DFT results

Compound; Case; Functional; Remark; ¹¹⁵In quadrupolar coupling constant C_Q [MHz]; ηQ
amorphous InGaZnO4; "In atom (bonded to 5 O; 3.67 Å from the defect) at an O vacancy (charge +2; the missing O was bonded to 1 In, 1 Ga and 1 Zn; nearest metals Ga at 2.3 Å, In at 2.5 Å, Zn at 2.7 Å, Ga at 2.7 Å and Ga at 3.2 Å)"; r2SCAN; "such values missed their lab check, which had only other elements; a learned potential made the glass"; -119; 0.67